compound & symmetry & functional & remark & result \\
\hline
tetragonal F6 Li2 Pt1 & P4$_2$/mnm & DFT-PBE & - & calculated band gap 2.29 eV \\
monoclinic Ti1 W3 & P2/m & DFT-PBEsol & doubtful: it includes the strain energy of another functional's geometry & formation energy -0.05 eV/atom \\